## InNYZr2 in P4/mmm, no. 123
DFT (r2SCAN) results
elastic constant (C11): 194 GPa
elastic constant (C12): 131 GPa
elastic constant (C13): 73.7 GPa
elastic constant (C33): 183 GPa
elastic constant (C44): 59.4 GPa
elastic constant (C66): 42.6 GPa

## ZrTa3Co2 in Fmm2
DFT (r2SCAN) results
elastic constant (C11): 325 GPa
elastic constant (C12): 126 GPa
elastic constant (C13): 140 GPa
elastic constant (C22): 287 GPa
elastic constant (C23): 205 GPa
elastic constant (C33): 288 GPa